Simulation summary

crystal & case & functional & remark & ω_harm [1/cm] & harmonic frequency with H replaced by D [1/cm] \\
\hline
Ru(0001) with no preadsorbed species & band of the up-and-down vibration of H bonded to three Ru (mixed with the in-plane vibration of H bonded to three Ru; one mode per cell) at the reacting site before the step Me* + H* → CH4 (earlier: CH4 dissociates at a bond to H), cell area 1.0 nm² & r²SCAN+rVV10 & such values missed their lab check in r2SCAN+rVV10 & 1161 & 822 \\